Simulation summary

Q: What does r2SCAN give for HfZr₃Ti₄Ge₄ in Amm2 (-3.6% (010) biaxial strain, out-of-plane dimension fixed)?
A: The D(E) averaged from about 0.4 eV below to about 0.4 eV above E_F is 0.842 states/eV per atom, the strain energy is 54.53 meV/atom and the average of the two in-plane principal stresses (tension taken as positive) is -14.72 GPa.

Q: What does r2SCAN give for BaZnCdGa₂ in Imm2 (constrained to the BaZnInGa₂ lattice)?
A: The incompressibility is 47 GPa.

Q: What does TASK give for NaRuO3 in P21/m?
A: The magnetic moment per atom is 0.2 μB per atom.

Task: estimate the PET-MAD-S 1.6 (machine-learned potential) result for SnPb₁₄Si in R3m (remark: without LO-TO splitting).
Answer: highest Γ-point phonon frequency 265 1/cm

Q: What does PBEsol+DMFT give for dicobalt carbide (Co₂C) in Pbcn?
A: The calculated E_g is 0.0 eV.

Q: What does HSE06 give for MnAl2B2 in P4/mbm (remark: doubtful)?
A: The incompressibility is 155 GPa.

Task: estimate the HSE06 result for Li₂SrGeS₃Se in Cm.
Answer: effective mass of electrons 0.41 m_e

Q: What does PBEsol give for Cd3PbS3Se in Amm2?
A: The hole effective mass (harmonic mean over directions) is 0.876 m_e and the median energy of optical transitions is 4.724 eV.